[RPBE//rev-vdW-DF2] elementary step C2H5* + * → C2H4* + H* on W(110) (remark: not checked against measurements): reaction energy (each species adsorbed separately) = -0.55 eV
[r2SCAN meta-GGA] cubic In2O3, In vacancy (V(In)), lowest formation energy configuration for each q (remark: its two charges lie on unlike sites or axes; not checked against measurements): transition level above valence band (0/-3) = 1.30 eV, pressure coefficient of the transition level's height above the valence band (0/-3) = 13 meV/GPa, pressure coefficient of the transition level's depth below the conduction band (0/-3) = 20 meV/GPa
[HSE06 on r²SCAN geometries] amorphous In-Ga-Zn oxide (In:Ga:Zn = 10:1:1), Ga atom (with a share of the trapped electrons; neighbours O at 1.84, 1.85 and 1.94 Å; nearest metal In at 2.81 Å; 2.66 Å from the defect) at interstitial H (charge -1; as a hydroxyl; nearest metals In at 2.6 Å, Ga at 2.7 Å, In at 2.7 Å, In at 2.7 Å and In at 2.8 Å) (remark: such values missed their lab check; a learned potential made the glass; it may ionize in a larger cell; metals trap two of the electrons, and in HSE06 such forms are almost never as stable as charge +1): quadrupole coupling C_Q of ⁷¹Ga = -18.4 MHz, field-gradient asymmetry η = 0.69
[r2SCAN meta-GGA] amorphous In-Zn oxide (In:Zn = 1:3), H atom (of a hydroxyl; nearest O at 0.985 and 1.86 Å; its O has Zn at 2.05 Å (which has 4 O), Zn at 2.06 Å (4 O), Zn at 2.08 Å (5 O)) at interstitial H (charge +1; as a hydroxyl; nearest metals Zn at 2.5 Å, Zn at 2.5 Å, Zn at 2.6 Å, Zn at 2.6 Å and Zn at 2.6 Å) (remark: such values missed their lab check, which had only other elements; a learned potential made the glass; includes a lasting rearrangement of the glass): quadrupole coupling C_Q of ²H = 0.235 MHz, field-gradient asymmetry η = 0.07
[PBEsol on HSE06 geometries] InGaZnO4 (P2/m, no. 10), Rh substituting for Ga (Rh(Ga)), Ga and Zn ordered in rows, charge +1, spin 1/2, about Cs symmetry, nucleus: Zn with 4 O at 1.96 to 2.06 Å, 3.42 Å from the atom with the most spin, mean of 2 alike (remark: the isotropic part lacks core polarization): isotropic ⁶⁷Zn hyperfine coupling a = 7.90 MHz, axial ⁶⁷Zn hyperfine coupling b (A∥ = a + 2b) = 1.52 MHz
[r²SCAN+rVV10] one Sb atom on free-standing single-layer 1T-PtSe2 with one Pt atom removed, binding site reached from above the sheet (remark: this method missed its lab check): height above the sheet's mid-plane = 3.18 Å
[ωB97X-D3(BJ)] the reactant complex of the gas-phase abstraction TaF5 + CH3 → TaF4 + CH3F, doublet: Ta-F distance (bond that the reaction breaks) = 1.88 Å, Ta-F Mayer bond order (bond that the reaction breaks) = 1.03, C-F distance (bond that the reaction forms) = 2.96 Å, C-F Mayer bond order (bond that the reaction forms) = 0.00
[HSE06 hybrid DFT] α-quartz SiO2, pair made of P substituting for Si and N substituting for O (P(Si)–N(O)), charge +1, spin 1/2, about C1 symmetry, nucleus: Si with 3 O at 1.60 Å and 1 N at 1.75 Å, 1.75 Å from the atom with the most spin (remark: the isotropic part lacks core polarization): isotropic ²⁹Si hyperfine coupling a = 32.8 MHz, axial ²⁹Si hyperfine coupling b (A∥ = a + 2b) = -0.16 MHz
[HSE06 hybrid DFT] Si2N2O (Cmc21, no. 36), Zn substituting for Si (Zn(Si)), q = +1, S = 3/2, approximately C1 symmetry (remark: not fully relaxed): net spin on all the N atoms = 2.73 electrons, net spin on all the O atoms = 0.22 electrons, net spin on all the Si atoms = 0.01 electrons, net spin on all the Zn atoms = 0.04 electrons
[r²SCAN+rVV10//rev-vdW-DF2] Mo(NH3)Cl4 on β-Mo2N(001) with both Mo and N atoms in the terminating layer (remark: the same calculation in rev-vdW-DF2 missed its lab check; may include the slab's own magnetism): formation energy (against Mo(s), HCl(g), NH3(g) and H2(g)) = -8.43 eV
[DFT (PBEsol)] Ti at the (10-12)[1-210] symmetric tilt grain boundary in hcp Ru, solute coverage of 1.46 nm⁻² (remark: the same calculation in r2SCAN missed its lab check): segregation energy from its most stable site in bulk Ru (negative if bound) (most stable site) = -0.41 eV
[r²SCAN+rVV10 with PBEsol's Born charges and ε∞] NaCl-type MgO, single-domain (111) film, -2% epitaxial strain, R-3m phase, pseudocubic setting a ≤ b ≤ c, T = 0 K, fixed strain (remark: not checked against measurements; r2SCAN+rVV10 misses the rise in permittivity seen in real (Be,Mg)O films): mean static permittivity = 8.64, static permittivity normal to the film = 8.68, static permittivity along a = 8.64, static permittivity along b = 8.64, static permittivity along c = 8.64
[ωB97M-V/C-PCM//B3LYP-D4] HCl-induced splitting of Ge(SiH3)(OH)2-SiH3 (SiGe model cluster) at its Ge–Si bond under aqueous conditions, reactants plus 3 explicit H2O, preformed etchant complex conc. 1 M, direct non-adduct route (remark: this method missed its lab check; in ωB97M-V/SMD it lies below a neighboring minimum, so is no barrier from that side): Gibbs energy of the second transition state relative to the separated reactants (2 H transfers, 25 °C) = 134.8 kJ/mol
[r²SCAN molecular dynamics] (2×1)-reconstructed silicon (100) surface with one fluorine atom bonded to each dimer atom, one impact of a neutral 25 eV Ar atom, incident along the normal, on a line that passes 1.31 Å from Si 2.5 Å below the top and 0.63 Å from Si 3.9 Å below the top, slab at 0 K, depths below the host's highest atom, negative above it (remark: one trajectory, not a mean): depth of the projectile (at 524.6 fs) = 3.61 Å
[r²SCAN ΔSCF on r²SCAN+rVV10 geometries] HfO2 (amorphous, 6.7 surface OH per nm²), surface Hf atom (bonded to 7 O; 2.5 Å below the adsorbate-free surface's top heavy atom) beside intact adsorbed AlMe3, surface coverage 0.84 nm⁻² (remark: its lab check passed, but had no case like this; one small patch, and a learned potential made the glass; its calibration, in a metal, may not carry over; a bond of the surface opens; less sure for a transition metal in a compound): core-level Hf 4f7/2 binding energy (from the vacuum level of the adsorbate-free surface, calibrated to one measured line) = 21.15 eV
[harmonic transition-state theory on optB88-vdW//rev-vdW-DF2] the reaction Ti(N(CH3)2)3* → Ti(N(CH3)2)2* + N(CH3)2* on N/Ti-terminated TiN(100) (remark: the same calculation in rev-vdW-DF2 missed its lab check on barriers): log10 of the forward rate constant in s⁻¹ (200 °C) = -2.8, log10 of the forward rate constant in s⁻¹ (300 °C) = 0.0, log10 of the forward rate constant in s⁻¹ (400 °C) = 2.0, log10 of the backward rate constant in s⁻¹ (300 °C, per site at unit coverages) = 5.0
[CCSD(T)//ωB97X-D3(BJ)] the gas-phase dissociative ionization e⁻ + CH2SH → H2CS + H⁺ + 2 e⁻, parent molecule: sulfanylmethyl radical (remark: not checked against measurements): thermochemical threshold energy at 0 K = 15.41 eV
[DD-PBE0] single N-for-O substitution in an amorphous oxide with cation composition In:Ga:Zn = 3:1:2, O site with bonds of 1.88 Å to Ga, 2.01 Å to Zn, and 2.10 and 2.16 Å to In before substitution (remark: a learned potential made the glass; not checked against measurements, and a related check on crystals missed; a single hole may be bound too weakly; one site in one model; may include the glass's own relaxation): effective correlation energy U = -1.42 eV
[PBEsol + dilute-defect thermodynamics with r²SCAN vibrations] Al5Mo (R-3c, no. 167), Al vacancy (V(Al)), 18-fold Wyckoff position with .2 symmetry (remark: the same calculation in r2SCAN missed its lab check on diffusion in compounds): log10 of the equilibrium concentration per lattice site at 400 °C (stoichiometric crystal) = -6.3, log10 of the equilibrium concentration per lattice site at 400 °C (0.2 at.% excess Al) = -7.0, log10 of the equilibrium concentration per lattice site at 400 °C (0.2 at.% excess Mo) = -4.3
[DD-r²SCAN] β-Ga2O3, Sc substituting for Ga (Sc(Ga)), lowest formation energy configuration for each q (remark: not checked against measurements): lowest principal value of the elastic dipole (positive if it expands the crystal) (charge 0) = 6.9 eV, middle principal value of the elastic dipole (positive if it expands the crystal) (charge 0) = 7.9 eV, highest principal value of the elastic dipole (positive if it expands the crystal) (charge 0) = 8.6 eV
[DD-PBE0 on HSE06 geometries] α-Al2O3, Cu substituting for Al (Cu(Al)), charge 0, spin 1, about C3 symmetry, nucleus: O with 4 Al at 1.86 to 1.97 Å, 4.66 Å from the atom with the most spin, mean of 3 alike: isotropic ¹⁷O hyperfine coupling a = -1.01 MHz, axial ¹⁷O hyperfine coupling b (A∥ = a + 2b) = -0.70 MHz, quadrupole coupling eQVzz/h of ¹⁷O = 2.40 MHz, net spin on the atom (in its Voronoi cell) = 0.007 electrons
[HSE06 on r²SCAN geometries] an extra Sc atom in amorphous Si3N4, charge +1, Fermi level at mid-gap, mean over cells' lowest sites (remark: not checked against measurements; a learned potential made the glass; the guest binds to a flaw of the glass in some cells; the glass settled further in some cells): solution energy (against a free Sc atom) = -5.69 eV
[HSE06 on r²SCAN+rVV10 geometries] antipolar orthorhombic (Pbca) HfO2 with Fe on 18.8% of the cation sites and compensating vacancies on 4.69% of the O sites, stress-free, one quasi-random Hf26Fe6O61 cell (remark: not checked against measurements): highest filled level relative to the polar Pca21 phase's (aligned at the anions) = 0.11 eV, lowest empty level relative to the polar Pca21 phase's (aligned at the anions) = 0.14 eV
[r²SCAN+rVV10] a shorted capacitor of wurtzite AlN (0001) between NiSi2(110) electrodes, 8 cation planes thick, fluorite-type NiSi2 strained to fit the film, abrupt single-domain model, planes counted from the interface that the polarization points away from (remark: not checked against measurements; an electrode reconstructed): mean cation Bader charge in cation plane 1 = 2.39 e, mean cation Bader charge in cation plane 2 = 2.40 e, mean cation Bader charge in cation plane 3 = 2.40 e, mean cation Bader charge in cation plane 4 = 2.40 e, mean cation Bader charge in cation plane 5 = 2.40 e, mean cation Bader charge in cation plane 6 = 2.40 e